Calculations on orthorhombic Sc2ZnB2 (space group No. 65) with r²SCAN yield a R at λ = 450 nm of 42 %, a R at λ = 550 nm of 39 %, a R at λ = 633 nm of 32 % and a R at λ = 650 nm of 32 %.

Calculations on BaMg2NiGa (space group P4/mmm) with r²SCAN yield a R at λ = 450 nm of 55 %, a R at λ = 550 nm of 53 %, a R at λ = 633 nm of 47 % and a R at λ = 650 nm of 46 %.